First-principles data

1. kotoite-type Co3(BO3)2: r2SCAN+U+rVV10 maximum atomic magnetic moment μ_max 2.62 μ_B, magnetisation μ_0M 0.00 T, E(lowest non-FM order) − E(FM) -7 meV per magnetic atom
2. KEuTiO4 (space group P4/nmm): r²SCAN average volume per atom 13.6 Å³ per atom